Computed values

According to HSE06, scheelite-type LaAsO₄ has a calculated Eg of 6.35 eV. At the HSE06 level, Pb₄Ge₃Sn (Amm2) (under 1 GPa) shows a calculated Eg of 0.00 eV.